Computed values

compound & symmetry & system & method & calculated band-gap energy [eV] \\
\hline
rhombohedral bismuth ferrite & - & (0001)-plane biaxial strain: -3%, cell clamped out of plane & LDA+U & 2.05 \\
Mg2Cd2SSe3 & P3m1 & - & HSE06 & 2.25 \\